Computed values

Cu2Fe4Sc5Zr (I4/mmm) by SevenNet-0 (machine-learned potential) -> highest zone-center phonon frequency of the computed cell 232.8 cm^-1, mixing enthalpy with respect to P4/mmm Sc3Fe2Cu and P4/mmm Zr3Fe2Cu -42.57 meV/atom